Simulation summary

At the rev-vdW-DF2 level, Lu substituting for W in WAlO4 [Cmmm] (12.5% Lu) shows a near-Fermi-level density of states (DOS, window half-width ≈ 0.4 eV) of 0.073 states/eV per atom.
According to r2SCAN+D3(BJ), an antimony dopant on a selenium site (Sb_Se) (site 4 of 4) in monoclinic HfZr₂TaSe₈ [C2/m] (1/16 substitution) has a near-Fermi-level density of states (DOS, window half-width ≈ 0.4 eV) of 0.341 states/eV per atom.
At the PBEsol level, ScZr7 [Immm] shows a near-Fermi-level density of states (DOS, window half-width ≈ 0.4 eV) of 1.063 states/eV per atom.
According to PBEsol, a zinc dopant on an indium site (Zn_In) in tetragonal InCuFe₂Se₄ [I4̄2m] (1/4 substitution) has a near-Fermi-level density of states (DOS, window half-width ≈ 0.4 eV) of 0.674 states/eV per atom, a net μ_spin per cell of 0.002 μB and a maximum atom-resolved spin moment of 2.870 μB.
According to TM, orthorhombic Ta₁₇NiB₁₂ [Amm2] has a near-Fermi-level density of states (DOS, window half-width ≈ 0.4 eV) of 0.368 states/eV per atom.
At the r²SCAN level, Ca2Pt4AuSn3 [C222] shows a near-Fermi-level density of states (DOS, window half-width ≈ 0.4 eV) of 0.411 states/eV per atom.
According to PBEsol, monoclinic Co₅IrCu₂Al₆ [Pm] has a near-Fermi-level density of states (DOS, window half-width ≈ 0.4 eV) of 0.695 states/eV per atom, a DOS spin polarization near E_F of -35.41 %, a maximum atom-resolved spin moment of 1.714 μB and a mixing enthalpy with respect to R3m Co₃CuAl₃ and R3m Ir₃CuAl₃ of -6.210 meV/atom.
According to rSCAN, a phosphorus dopant on an arsenic site (P_As) (next to 6 Os and 3 Zr) in trigonal ZrOsAs [P31m] (1/9 substitution) (remark: doubtful: the cell's symmetry or starting geometry may have kept it from a lower structure) has a near-Fermi-level density of states (DOS, window half-width ≈ 0.4 eV) of 0.465 states/eV per atom.
At the EV93 level, Zn3In2Ge3N8 [Cmm2] shows a near-Fermi-level density of states (DOS, window half-width ≈ 0.4 eV) of 0.079 states/eV per atom.
According to r²SCAN, a rhenium dopant on a silicon site (Re_Si) in fluorite-type CoSi₂ (1/16 substitution) has a near-Fermi-level density of states (DOS, window half-width ≈ 0.4 eV) of 0.296 states/eV per atom.
At the MS1 level, a neutral vacant zirconium site (Va_Zr) (site 4 of 4) in trigonal HfZr₄Se₇Te₃ [P3m1] (45 atoms/cell) shows a near-Fermi-level density of states (DOS, window half-width ≈ 0.4 eV) of 0.341 states/eV per atom.
According to mBEEF, tetragonal Ti₄NbVSi₄ [P4/m] has a near-Fermi-level density of states (DOS, window half-width ≈ 0.4 eV) of 0.540 states/eV per atom and a mixing enthalpy with respect to P4/mbm Ti₂NbSi₂ and P4/mbm Ti₂VSi₂ of 8.348 meV/atom.
According to PBEsol, Zr2In [P63/mmc] has a near-Fermi-level density of states (DOS, window half-width ≈ 0.4 eV) of 1.038 states/eV per atom.
According to r²SCAN, a platinum dopant on a silicon site (Pt_Si) (next to 3 Co and 6 Ti) in hexagonal TiCoSi [P6̄2m] (1/9 substitution) (remark: doubtful: the average over energy may be far from the value at the Fermi level itself, and can even change the other way) has a near-Fermi-level density of states (DOS, window half-width ≈ 0.4 eV) of 0.669 states/eV per atom.
According to LAK, cubic CdSn₃Te₄ [Pm3̄m] (remark: doubtful) has a near-Fermi-level density of states (DOS, window half-width ≈ 0.4 eV) of 0.139 states/eV per atom.
At the PBEsol level, a bismuth dopant on a vanadium site (Bi_V) (site 2 of 2) in monoclinic Mo₂V₂S₃Se₅ [Pm] (1/4 substitution) shows a near-Fermi-level density of states (DOS, window half-width ≈ 0.4 eV) of 0.509 states/eV per atom, a DOS spin polarization near E_F of 4.05 % and a maximum atom-resolved spin moment of 0.615 μB.
According to TM, a fluorine dopant on an oxygen site (F_O) (site 3 of 3) in tetragonal Ba₂YFe₃O₈ [P4/mmm] (6.25% F-doped) (remark: not the ground state; doubtful) has a near-Fermi-level density of states (DOS, window half-width ≈ 0.4 eV) of 0.328 states/eV per atom, a DOS spin polarization near E_F of -22.16 %, a net μ_spin per cell of 7.573 μB and a maximum atom-resolved spin moment of 3.782 μB.
At the r2SCAN+D3(BJ)+SOC level, neutral interstitial nitrogen (Nᵢ) in monoclinic HfPt₇ [C2/m] (32 atoms/cell) shows a near-Fermi-level density of states (DOS, window half-width ≈ 0.4 eV) of 0.796 states/eV per atom.
At the r²SCAN level, hexagonal Co₃N [P6₃22] shows a near-Fermi-level density of states (DOS, window half-width ≈ 0.4 eV) of 0.995 states/eV per atom, a DOS spin polarization near E_F of -66.57 % and a maximum atom-resolved spin moment of 1.308 μB.
At the r2SCAN+D3(BJ) level, triclinic Mg₁₉Sn₂In₃ [P1] (middle impurity pair) shows a near-Fermi-level density of states (DOS, window half-width ≈ 0.4 eV) of 0.402 states/eV per atom.
At the HSE12s level, orthorhombic Ti₃Cu₄Al [Pmm2] shows a near-Fermi-level density of states (DOS, window half-width ≈ 0.4 eV) of 0.456 states/eV per atom.
According to r²SCAN, a neutral Ni-on-Pt antisite (site 3 of 3) in La2Pt4NiGa3 [P-4m2] (30-atom cell) has a near-Fermi-level density of states (DOS, window half-width ≈ 0.4 eV) of 0.594 states/eV per atom.
According to LDA, monoclinic ZrTiSe₄ [C2/m] has a near-Fermi-level density of states (DOS, window half-width ≈ 0.4 eV) of 0.287 states/eV per atom.
According to r²SCAN, tetragonal Ta₅Mo₃ [I4mm] has a near-Fermi-level density of states (DOS, window half-width ≈ 0.4 eV) of 0.858 states/eV per atom.
At the r²SCAN level, Lu3NiGa2In3 [P-62m] shows a near-Fermi-level density of states (DOS, window half-width ≈ 0.4 eV) of 0.274 states/eV per atom.
At the LDA level, trigonal Ag₄Cu₅ [P3m1] shows a near-Fermi-level density of states (DOS, window half-width ≈ 0.4 eV) of 0.277 states/eV per atom.
According to r²SCAN, cubic MnCo₂In [Fm3̄m] has a near-Fermi-level density of states (DOS, window half-width ≈ 0.4 eV) of 0.870 states/eV per atom, a DOS spin polarization near E_F of -47.36 % and a maximum atom-resolved spin moment of 3.504 μB.
According to MS1, orthorhombic TiCoP [Pnma] has a near-Fermi-level density of states (DOS, window half-width ≈ 0.4 eV) of 0.390 states/eV per atom.
At the PBEsol level, a germanium dopant on an aluminum site (Ge_Al) (site 3 of 3) in trigonal CuAl₅ [P3̄m1] (1/20 substitution) shows a near-Fermi-level density of states (DOS, window half-width ≈ 0.4 eV) of 0.390 states/eV per atom.
At the PBEsol level, CaMnFeC2 [Fdd2] shows a near-Fermi-level density of states (DOS, window half-width ≈ 0.4 eV) of 0.694 states/eV per atom, a DOS spin polarization near E_F of -8.75 %, a maximum atom-resolved spin moment of 0.268 μB and a mixing enthalpy with respect to Fddd CaFe₂C₂ and Fddd CaMn₂C₂ of -2.961 meV/atom.
According to rMS-RPBEl, cubic YCu₃O₄ [Pm3̄n] has a near-Fermi-level density of states (DOS, window half-width ≈ 0.4 eV) of 0.387 states/eV per atom.
According to HSE06, tetragonal Pt₉InSn₂ [P4/mmm] has a near-Fermi-level density of states (DOS, window half-width ≈ 0.4 eV) of 0.373 states/eV per atom.